Relaxed structures from a DFT study of Zn on Si's site next to Zn on Si's site in Si (Fd-3m)

They can include metastable forms and reference structures, such as a clean host or a free molecule. Learned potentials proposed many of the starting structures, and made any amorphous part.

A periodic cell (Si214Zn2, charge -1, net moment 1 μB), relaxed in HSE06:
216
Lattice="16.3327 0 0 0 0 16.3327 0 -16.3327 0" pbc="T T T"
Si 0.644 -15.677 0.659
Si 6.102 -15.667 0.663
Si 11.567 -15.654 0.679
Si 3.387 -12.953 0.663
Si 8.837 -12.937 0.677
Si 14.288 -12.931 0.68
Si 0.679 -10.211 0.679
Si 6.117 -10.217 0.677
Si 11.563 -10.214 0.683
Si 3.4 -7.487 0.679
Si 8.841 -7.492 0.683
Si 14.285 -7.518 0.711
Si 0.673 -4.807 0.714
Si 6.124 -4.766 0.68
Si 11.536 -4.769 0.712
Si 3.378 -2.077 0.659
Si 8.844 -2.043 0.679
Si 14.247 -2.048 0.715
Si 4.756 -14.299 2.031
Si 10.203 -14.294 2.038
Si 15.651 -14.294 2.039
Si 2.04 -11.58 2.031
Si 7.482 -11.573 2.04
Si 12.927 -11.572 2.045
Si 4.761 -8.852 2.038
Si 10.206 -8.848 2.046
Si 7.483 -6.127 2.044
Si 4.76 -3.404 2.038
Si 15.645 -3.409 2.045
Si 2.027 -0.695 2.018
Si 7.475 -0.682 2.031
Si 15.65 -8.869 2.061
Si 2.04 -6.149 2.067
Si 12.924 -6.131 2.05
Si 10.186 -3.405 2.062
Si 12.905 -0.682 2.067
Si 3.391 -15.663 3.383
Si 8.839 -15.655 3.395
Si 14.287 -15.651 3.404
Si 0.676 -12.931 3.399
Si 6.119 -12.936 3.394
Si 11.565 -12.933 3.401
Si 3.399 -10.216 3.395
Si 8.844 -10.211 3.403
Si 14.286 -10.217 3.415
Si 0.678 -7.503 3.419
Si 6.121 -7.49 3.401
Si 11.566 -7.489 3.412
Si 3.403 -4.767 3.404
Si 8.837 -4.768 3.415
Si 14.287 -4.767 3.409
Si 0.676 -2.046 3.399
Si 6.123 -2.045 3.398
Si 11.551 -2.044 3.419
Si 2.042 -14.295 4.751
Si 7.484 -14.29 4.757
Si 12.929 -14.288 4.765
Si 4.764 -11.57 4.757
Si 10.208 -11.568 4.765
Si 15.653 -11.57 4.765
Si 2.045 -8.857 4.767
Si 7.487 -8.846 4.765
Si 12.931 -8.845 4.773
Si 4.767 -6.126 4.765
Si 10.209 -6.124 4.773
Si 15.651 -6.128 4.769
Si 2.041 -3.403 4.762
Si 7.484 -3.402 4.765
Si 12.927 -3.403 4.769
Si 4.76 -0.68 4.751
Si 10.198 -0.677 4.767
Si 15.651 -0.681 4.762
Si 6.124 -15.653 6.114
Si 11.566 -15.651 6.123
Si 0.682 -15.649 6.118
Si 3.402 -12.931 6.114
Si 8.846 -12.93 6.123
Si 14.288 -12.92 6.121
Si 0.68 -10.206 6.123
Si 6.124 -10.208 6.122
Si 11.569 -10.206 6.13
Si 3.404 -7.489 6.122
Si 8.849 -7.486 6.13
Si 14.291 -7.482 6.136
Si 0.681 -4.763 6.126
Si 6.135 -4.767 6.121
Si 11.573 -4.763 6.136
Si 3.406 -2.04 6.118
Si 8.849 -2.042 6.123
Si 14.292 -2.041 6.126
Si 4.767 -14.288 7.475
Si 10.212 -14.286 7.487
Si 15.655 -14.273 7.469
Si 2.047 -11.559 7.472
Si 7.489 -11.566 7.485
Si 12.934 -11.561 7.493
Si 4.768 -8.843 7.486
Si 10.214 -8.84 7.493
Si 15.656 -8.845 7.489
Si 2.046 -6.125 7.484
Si 7.494 -6.121 7.493
Si 12.942 -6.113 7.504
Si 4.782 -3.399 7.468
Si 10.21 -3.398 7.489
Si 15.657 -3.398 7.488
Si 2.046 -0.676 7.479
Si 7.496 -0.675 7.472
Si 12.93 -0.676 7.484
Si 3.409 -15.646 8.837
Si 8.85 -15.649 8.843
Si 14.293 -15.627 8.821
Si 0.683 -12.908 8.826
Si 6.127 -12.928 8.842
Si 11.572 -12.925 8.849
Si 3.406 -10.205 8.843
Si 8.851 -10.204 8.848
Si 0.682 -7.482 8.849
Si 6.13 -7.483 8.849
Si 3.428 -4.762 8.82
Si 0.688 -2.035 8.842
Si 6.147 -2.039 8.826
Si 11.573 -2.04 8.849
Si 14.293 -10.197 8.857
Si 11.577 -7.478 8.857
Si 8.858 -4.762 8.856
Si 14.306 -4.749 8.869
Si 2.047 -14.258 10.176
Si 7.492 -14.285 10.204
Si 12.933 -14.289 10.208
Si 4.77 -11.563 10.204
Si 10.216 -11.559 10.211
Si 15.654 -11.565 10.208
Si 2.045 -8.846 10.208
Si 7.495 -8.839 10.21
Si 12.945 -8.824 10.224
Si 4.766 -6.122 10.208
Si 10.231 -6.109 10.224
Si 15.688 -6.1 10.228
Si 2.086 -3.395 10.172
Si 7.489 -3.401 10.208
Si 12.955 -3.367 10.228
Si 4.797 -0.675 10.176
Si 10.209 -0.677 10.208
Si 15.66 -0.637 10.173
Si 0.699 -15.615 11.521
Si 0.777 -4.748 11.544
Si 3.44 -2.023 11.52
Si 14.306 -1.945 11.545
Si 6.131 -15.646 11.561
Si 11.556 -15.638 11.571
Si 3.408 -12.923 11.561
Si 8.848 -12.919 11.566
Si 14.296 -12.931 11.572
Si 0.681 -10.204 11.571
Si 6.135 -10.207 11.566
Si 11.577 -10.196 11.572
Si 3.417 -7.498 11.57
Si 8.858 -7.477 11.572
Si 14.305 -7.452 11.59
Si 6.123 -4.759 11.572
Si 11.602 -4.75 11.59
Si 8.85 -2.041 11.571
Zn 15.49 -3.567 12.816
Si 2.054 -0.669 12.819
Si 4.768 -14.286 12.925
Si 10.198 -14.281 12.93
Si 15.658 -14.302 12.925
Si 2.041 -11.571 12.927
Si 7.488 -11.567 12.93
Si 12.932 -11.567 12.93
Si 4.774 -8.857 12.93
Si 10.207 -8.848 12.936
Si 15.655 -8.84 12.934
Si 2.062 -6.135 12.927
Si 7.488 -6.123 12.93
Si 4.753 -3.397 12.924
Si 10.214 -3.4 12.934
Si 7.484 -0.68 12.927
Si 12.919 -0.66 12.928
Si 12.945 -6.109 12.983
Si 3.387 -15.667 14.237
Si 8.845 -15.653 14.29
Si 14.271 -15.641 14.293
Si 0.678 -12.936 14.286
Si 6.126 -12.928 14.284
Si 11.559 -12.919 14.29
Si 3.401 -10.21 14.29
Si 8.845 -10.21 14.29
Si 14.291 -10.206 14.293
Si 0.675 -7.474 14.295
Si 6.135 -7.496 14.29
Si 11.564 -7.49 14.295
Si 3.414 -4.784 14.292
Si 8.849 -4.763 14.293
Si 6.119 -2.044 14.286
Si 11.58 -2.047 14.296
Si 14.279 -4.774 14.402
Zn 0.843 -1.877 14.405
Si 2.028 -14.324 15.631
Si 7.474 -14.299 15.648
Si 12.916 -14.278 15.65
Si 4.755 -11.58 15.648
Si 15.652 -11.572 15.649
Si 2.037 -8.845 15.648
Si 4.777 -6.138 15.649
Si 7.482 -3.403 15.649
Si 4.731 -0.694 15.631
Si 10.209 -0.684 15.649
Si 10.197 -11.569 15.655
Si 7.485 -8.857 15.655
Si 12.924 -8.853 15.659
Si 15.634 -6.161 15.699
Si 10.201 -6.13 15.659
Si 2.027 -3.499 15.675
Si 12.893 -3.421 15.7
Si 15.556 -0.696 15.676

A periodic cell (Si214Zn2, charge -2), relaxed in HSE06:
216
Lattice="16.3327 0 0 0 0 16.3327 0 -16.3327 0" pbc="T T T"
Si 0.682 -15.654 0.676
Si 11.578 -15.654 0.667
Si 6.137 -15.649 0.684
Si 3.405 -12.926 0.682
Si 8.852 -12.931 0.675
Si 14.294 -12.939 0.667
Si 0.68 -10.206 0.681
Si 6.125 -10.206 0.682
Si 11.57 -10.212 0.675
Si 3.4 -7.479 0.69
Si 8.845 -7.485 0.682
Si 14.288 -7.498 0.685
Si 0.68 -4.763 0.683
Si 6.118 -4.761 0.69
Si 11.565 -4.766 0.682
Si 3.402 -2.041 0.683
Si 8.846 -2.041 0.681
Si 14.293 -2.042 0.676
Si 4.768 -14.289 2.039
Si 10.215 -14.294 2.031
Si 15.653 -14.292 2.038
Si 2.045 -11.556 2.036
Si 7.488 -11.569 2.039
Si 12.933 -11.575 2.031
Si 4.763 -8.842 2.046
Si 10.208 -8.849 2.039
Si 15.653 -8.848 2.04
Si 7.481 -6.124 2.046
Si 12.928 -6.129 2.039
Si 10.196 -3.406 2.036
Si 15.651 -3.401 2.045
Si 2.04 -0.679 2.045
Si 7.487 -0.681 2.04
Si 12.931 -0.681 2.038
Si 2.039 -6.115 2.054
Si 4.755 -3.4 2.054
Si 14.294 -15.655 3.404
Si 3.405 -15.646 3.4
Si 8.842 -15.649 3.389
Si 0.682 -12.912 3.384
Si 6.124 -12.925 3.403
Si 11.571 -12.932 3.395
Si 3.4 -10.197 3.409
Si 8.845 -10.206 3.402
Si 14.288 -10.203 3.39
Si 0.674 -7.485 3.403
Si 6.117 -7.477 3.41
Si 11.564 -7.484 3.403
Si 8.837 -4.761 3.409
Si 14.285 -4.766 3.4
Si 3.385 -4.745 3.428
Si 0.676 -2.036 3.411
Si 6.124 -2.034 3.403
Si 11.551 -2.042 3.384
Si 2.039 -14.267 4.739
Si 15.651 -11.551 4.745
Si 12.906 -3.399 4.739
Si 10.19 -0.679 4.745
Si 7.488 -14.289 4.759
Si 12.929 -14.29 4.76
Si 4.762 -11.562 4.765
Si 10.209 -11.57 4.758
Si 2.039 -8.834 4.772
Si 7.481 -8.842 4.764
Si 12.928 -8.848 4.759
Si 4.753 -6.114 4.774
Si 10.201 -6.123 4.765
Si 15.652 -6.124 4.764
Si 2.023 -3.384 4.802
Si 7.473 -3.4 4.772
Si 4.764 -0.68 4.763
Si 15.65 -0.678 4.777
Si 11.545 -15.655 6.1
Si 0.693 -15.613 6.099
Si 6.127 -15.646 6.122
Si 3.404 -12.926 6.123
Si 8.846 -12.926 6.122
Si 14.294 -12.906 6.1
Si 0.68 -10.204 6.125
Si 6.118 -10.198 6.127
Si 11.565 -10.206 6.122
Si 3.385 -7.46 6.142
Si 8.837 -7.479 6.127
Si 14.285 -7.487 6.122
Si 11.566 -4.765 6.123
Si 0.627 -4.74 6.148
Si 6.099 -4.745 6.142
Si 14.252 -2.054 6.1
Si 3.38 -1.987 6.148
Si 8.844 -2.041 6.125
Si 15.641 -14.266 7.446
Si 12.905 -0.668 7.446
Si 4.789 -14.267 7.488
Si 10.206 -14.289 7.479
Si 2.039 -11.571 7.488
Si 7.491 -11.556 7.482
Si 12.928 -11.567 7.479
Si 10.196 -8.851 7.482
Si 4.755 -8.834 7.488
Si 15.651 -8.843 7.487
Si 2.023 -6.086 7.504
Si 7.473 -6.115 7.488
Si 12.906 -6.149 7.488
Si 4.726 -3.384 7.504
Si 10.21 -3.399 7.488
Si 15.557 -3.397 7.491
Si 7.482 -0.679 7.487
Si 2.037 -0.584 7.49
Si 14.296 -15.657 8.75
Zn 0.847 -2.206 8.681
Si 8.851 -15.654 8.845
Si 3.428 -15.613 8.834
Si 0.683 -12.944 8.844
Si 6.143 -12.912 8.845
Si 11.569 -12.93 8.847
Si 3.402 -10.204 8.847
Si 8.846 -10.206 8.847
Si 14.293 -10.211 8.845
Si 11.551 -7.503 8.845
Si 8.844 -4.763 8.847
Si 14.252 -4.788 8.834
Si 11.583 -2.043 8.844
Si 0.676 -7.476 8.851
Si 6.124 -7.485 8.853
Si 3.379 -4.74 8.9
Si 6.116 -2.037 8.851
Si 2.081 -14.266 10.219
Si 7.489 -14.292 10.207
Si 12.954 -14.314 10.153
Si 4.782 -11.551 10.208
Si 10.208 -11.569 10.2
Si 15.657 -11.578 10.202
Si 12.931 -8.85 10.207
Si 2.04 -8.843 10.208
Si 7.487 -8.848 10.207
Si 4.763 -6.124 10.207
Si 10.19 -6.143 10.208
Si 15.65 -6.111 10.209
Si 7.483 -3.401 10.208
Si 12.905 -3.442 10.22
Si 4.75 -0.678 10.209
Si 10.217 -0.685 10.202
Si 2.037 -3.397 10.304
Zn 15.485 -0.515 10.373
Si 11.607 -15.671 11.55
Si 14.31 -12.968 11.549
Si 0.777 -15.658 11.562
Si 6.123 -15.655 11.565
Si 3.427 -12.906 11.565
Si 8.86 -12.939 11.566
Si 0.682 -10.211 11.567
Si 6.137 -10.203 11.572
Si 11.578 -10.221 11.566
Si 3.405 -7.487 11.574
Si 8.842 -7.498 11.572
Si 14.294 -7.483 11.565
Si 0.693 -4.788 11.607
Si 6.127 -4.766 11.574
Si 11.545 -4.788 11.565
Si 3.428 -2.054 11.608
Si 14.296 -2.138 11.564
Si 8.851 -2.042 11.567
Si 4.767 -14.289 12.931
Si 10.234 -14.309 12.911
Si 15.707 -14.315 12.906
Si 2.048 -11.567 12.932
Si 7.496 -11.575 12.927
Si 12.949 -11.595 12.911
Si 10.215 -8.857 12.927
Si 4.768 -8.848 12.932
Si 15.653 -8.85 12.929
Si 7.488 -6.129 12.932
Si 12.929 -6.128 12.931
Si 10.206 -3.408 12.932
Si 7.489 -0.681 12.929
Si 12.953 -0.734 12.906
Si 2.039 -6.149 12.953
Si 4.789 -3.399 12.954
Si 15.64 -3.441 12.954
Si 2.081 -0.668 12.954
Si 3.427 -15.655 14.315
Si 8.86 -15.654 14.281
Si 14.31 -15.671 14.252
Si 0.68 -12.93 14.29
Si 6.132 -12.932 14.289
Si 11.58 -12.941 14.28
Si 3.405 -10.206 14.295
Si 8.852 -10.212 14.29
Si 14.294 -10.221 14.282
Si 0.682 -7.503 14.309
Si 6.124 -7.484 14.296
Si 11.571 -7.492 14.289
Si 3.404 -4.765 14.294
Si 8.845 -4.766 14.295
Si 14.294 -4.787 14.315
Si 0.683 -2.043 14.276
Si 6.143 -2.042 14.309
Si 11.569 -2.041 14.291
Si 7.496 -14.294 15.645
Si 12.949 -14.309 15.626
Si 10.216 -11.577 15.643
Si 12.933 -8.857 15.645
Si 2.039 -3.399 15.649
Si 15.657 -0.685 15.642
Si 2.048 -14.289 15.653
Si 4.769 -11.57 15.65
Si 15.659 -11.569 15.651
Si 2.045 -8.851 15.664
Si 7.488 -8.849 15.651
Si 4.762 -6.123 15.659
Si 10.209 -6.129 15.65
Si 15.651 -6.142 15.67
Si 7.491 -3.406 15.664
Si 12.928 -3.408 15.653
Si 4.782 -0.679 15.669
Si 10.208 -0.687 15.651
